{"compound": "delafossite AgInO2", "space_group": "R-3m, rhombohedral", "system": "hole-type charge carriers", "method": "HSE06 + SOC", "Seebeck coefficient at 600 K (doping 1e+18 per cm³) [μV/K]": 792, "Seebeck coefficient at 600 K (doping 1e+19 per cm³) [μV/K]": 594, "Seebeck coefficient at 600 K (doping 1e+20 per cm³) [μV/K]": 395, "Seebeck coefficient at 600 K (doping 1e+21 per cm³) [μV/K]": 197}